Simulation summary

crystal; space group; theory; energy of formation [eV/atom]
Fe5Zn2P; No. 140; r2SCAN; 0.04